Sb for Ge in plane 2 (site 3, with 1 Ge and 3 Si as neighbours) at a contact of amorphous Ti0.50(Si,Ge)0.50 on Si0.5Ge0.5, sample 11 was studied in r²SCAN (VASP, relaxed, spin orbit: False), where its E_seg relative to the bulk equals -0.699 eV, its electron injection barrier shift equals -0.674 eV and its dopant-induced volume change equals 6.06 Å^3.
Within LDA (SIESTA, unrelaxed, basis: double-ζ polarised, transmission mesh ang: 130), a Σ13(510) Mo grain boundary with O at interstitial site 1 is found to have a specific resistance γR of 0.7035 fΩ m².